trigonal BeSnS$_{2}$ (space group P3m1) by GGA-PBEsol -> elastic constant C11 111.3 GPa, elastic constant C12 34.54 GPa, elastic constant C13 5.78 GPa, elastic constant C33 27.35 GPa, elastic constant C44 -13.30 GPa